DFT results

| Formula | Method | Remark | Segregation energy from the Cu lattice interior, most stable bulk site as reference (negative = stable segregation) [eV] |
|---|---|---|---|
| diffusion of S along the Σ11 (332)[1-10] symmetric tilt GB in fcc Cu | RPBE | the same calculation in r2SCAN missed its lab check | -0.58 |